First-principles data

When a surface Zn atom (bonded to 4 O; 1.1 Å below the adsorbate-free surface's top heavy atom) beside the adsorbed product of the step OH* + tBuOH → OtBu* + H2O on hydroxylated wurtzite ZnO(0001) surface with 5.6 OH per nm² in bridge sites (adsorbate coverage of 0.92 per nm²) is calculated with r2SCAN ΔSCF on r2SCAN+rVV10 geometries (remark: the slab has an unscreened polarization field; the slab's own field lowers the top's lines by roughly 0.2 eV against the substrate's; the product may have lower forms), the Zn 2p3/2 core-level shift with respect to the substrate line is 0.47 eV and the ΔBE_initial(Zn 2p3/2) vs. substrate peak is 0.18 eV.